Calculated properties

Compound, Symmetry, System, Functional, Remark, Defect formation enthalpy ΔHf [eV]
Mg₂Y₃Ag, "P4/mmm, no. 123", "Va_Mg× center, vs. pure elements, 24 atoms/cell", HSE06, doubtful: it includes the strain energy of another functional's geometry, 1.7
MgHf₃Pd₄, "P4/mmm, no. 123", "Va_Hf× center (site 1 of 3), vs. pure elements, 32 atoms/cell", PBEsol, -, 1.7
LaYRh2Ge4, C2/m, "neutral Rh vacancy, 32-atom cell, from the pure elements", HSE06, doubtful: it includes the strain energy of another functional's geometry, 2.9
La₄IrPdTe₂, "P2/m, no. 10", "Va_Te× center (site 1 of 2), vs. pure elements, 32 atoms/cell", r2SCAN, -, 3.7
In4P3As, P-4m2, "neutral In vacancy (next to 4 P), 32-atom cell, from the pure elements", BEEF-vdW, doubtful: it includes the strain energy of another functional's geometry, 3.8
La₅Co₂Ge, "Fmmm, no. 69", "Va_Ge× center, vs. pure elements, 32 atoms/cell", BEEF-vdW, doubtful: it includes the strain energy of another functional's geometry, 2.5
YCu₂Sb₂S₂O₄, "I4/mmm, no. 139", "Va_Sb× center, vs. pure elements, 44 atoms/cell", HSE06+D3(BJ), doubtful: it includes the strain energy of another functional's geometry, 4.1
Fe₂AlGe, "Pm3̄m, no. 221", "Al_Ge× center (site 2 of 2), vs. pure elements, 32 atoms/cell", r2SCAN+rVV10, doubtful: it includes the strain energy of another functional's geometry, -1.0
Mg5Zn3O8, Pm, "neutral O vacancy (site 3 of 8), 32-atom cell, from the pure elements", PBEsol, -, 4.9
YZrSb, "I4/mmm, no. 139", "Va_Y× center, vs. pure elements, 30 atoms/cell", r2SCAN, -, 2.7
Ca₂LaCu₄Ga₂, "C2/m, no. 12", "Va_Cu× center (10-fold site), vs. pure elements, 27 atoms/cell", HSE06, doubtful: it includes the strain energy of another functional's geometry, 0.6
TiCu₃O₄, "P2/m, no. 10", "Va_O× center (3-fold site), vs. pure elements, 32 atoms/cell", r2SCAN+D3(BJ), doubtful: it includes the strain energy of another functional's geometry, 4.7
Rh₂AgGa₂, "P4/mbm, no. 127", "Rh_Ag× center, vs. pure elements, 30 atoms/cell", MACE-MPA-0 (machine-learned potential), -, 0.1
Ba₂ScHfO₆, "Fm3̄m, no. 225", "Oᵢ× center, vs. pure elements, 30 atoms/cell", SevenNet-0 (machine-learned potential), -, 0.9
In₂Ga₃AsSb₄, "Imm2, no. 44", "In_Sb× center (site 3 of 4), vs. pure elements, 30 atoms/cell", r2SCAN+D3(BJ), -, 1.5
Mg₄LaCu, "P6̄2m, no. 189", "Va_La× center, vs. pure elements, 54 atoms/cell", MACE-MPA-0 (machine-learned potential), -, 2.5
RuCu₄Al₁₀, "I4/mmm, no. 139", "Va_Al× center (site 2 of 3), vs. pure elements, 30 atoms/cell", HSE06, doubtful: it includes the strain energy of another functional's geometry, 2.0
TiSn₃S₆Se₂, "P3̄m1, no. 164", "Va_Se× center, vs. pure elements, 36 atoms/cell", optB88-vdW, doubtful: it includes the strain energy of another functional's geometry, 0.8
TaNb₄Si₃, "C2/c, no. 15", "Va_Nb× center, vs. pure elements, 32 atoms/cell", PBEsol, -, 3.5
Cs₂MgCdP₂, "P4̄m2, no. 115", "Va_P× center, vs. pure elements, 24 atoms/cell", PBEsol+D3(BJ), doubtful: it includes the strain energy of another functional's geometry, 3.1
CaLaNi4Ge2, P-6m2, "neutral La interstitial, 32-atom cell, from the pure elements", PET-MAD-S 1.6 (machine-learned potential), -, 1.3
Y₂Zn₂In, "P4/mbm, no. 127", "In_Y× center, vs. pure elements, 30 atoms/cell", r2SCAN, -, 1.2
Zr₄PtCu, "P4/mmm, no. 123", "Va_Zr× center (14-fold site), vs. pure elements, 24 atoms/cell", r2SCAN+SOC, doubtful: it includes the strain energy of another functional's geometry, 3.2
Cu₅Si, "P6̄2m, no. 189", "Va_Cu× center (next to 10 Cu and 2 Si), Si-rich limit, 36-atom supercell", LDA, doubtful: it includes the strain energy of another functional's geometry, 1.4